r2SCAN ΔSCF gives a metal with a share of the trapped electrons at an O vacancy holding one H (charge -1; with two electrons trapped on metals) in a-InGaZnO4 (remark: not checked against measurements; a learned potential made the glass; some sites may ionize in a larger cell; some sites aren't minima in HSE06; some sites include a lasting rearrangement of the glass; most sites are probably less stable than at charge +1) a 1σ of the Ga 2p CLS (N = 25 sites with Ga as that atom) of 0.27 eV and a 1σ of the In 3d CLS (N = 36 sites with In as that atom) of 0.31 eV.